Calculated properties

[DD-RSH-CAM] Si2CN4 (Aea2, orthorhombic), Pd(i) defect: shortest Pd–N separation, defect charge +2 = 2.06 angstrom, shortest Pd–N separation, defect charge +1 = 2.25 angstrom, shortest Pd–N separation, defect charge 0 = 2.08 angstrom, shortest Pd–C separation, defect charge -1 = 2.03 angstrom, shortest Pd–C separation, defect charge -2 = 2.03 angstrom, shortest Pd–C separation, defect charge -3 = 1.98 angstrom
[HSE06 hybrid DFT] ordered Ga0.125Al0.875N (Cm, monoclinic), Pd(Ga) defect, ordered phase of the alloy: shortest Pd–N separation, defect charge +2 = 1.95 angstrom, magnitude of the Pd displacement from its lattice site for defect charge +2 = 0.11 angstrom, shortest Pd–N separation, defect charge +1 = 1.99 angstrom, magnitude of the Pd displacement from its lattice site for defect charge +1 = 0.08 angstrom, shortest Pd–N separation, defect charge 0 = 2.07 angstrom, magnitude of the Pd displacement from its lattice site for defect charge 0 = 0.00 angstrom
[r2SCAN meta-GGA] Al7BN8 (Cm), Pd on Al's site, an ordered alloy, on the 4b site with 4 N neighbours at a mean 1.90 Å (remark: this charge state isn't settled): shortest Pd–N separation, defect charge -1 = 2.10 angstrom, magnitude of the Pd displacement from its lattice site for defect charge -1 = 0.32 angstrom